formula & system & method & remark & ¹¹⁵In isotropic hyperfine coupling constant [MHz] & A$_{min}$(¹¹⁵In) (hyperfine principal value of smallest magnitude) [MHz] & second-strongest principal hyperfine coupling to the indium-115 nucleus [MHz] & ¹¹⁵In hyperfine coupling tensor principal component (largest in magnitude) [MHz] \\
\hline
low-density a-InGaZnO$_{4}$ model with ρ = 5.53 g·cm⁻³ & In atom (neighbours O at 2.05, 2.11 and 2.18 Å; nearest metal Zn at 3.30 Å; 2.51 Å from the defect) with the most spin in its sphere at an O vacancy holding one H (charge 0; as H on metal; the missing O was bonded to 3 In and 1 Ga; nearest metals Ga at 1.9 Å, In at 2.3 Å, In at 2.5 Å, In at 2.8 Å and In at 2.9 Å) & LAK on r2SCAN geometries & not checked against measurements; a learned potential made the glass; the isotropic part lacks core polarization; this form is never the stable one in HSE06 & 5717 & 5602 & 5607 & 5941 \\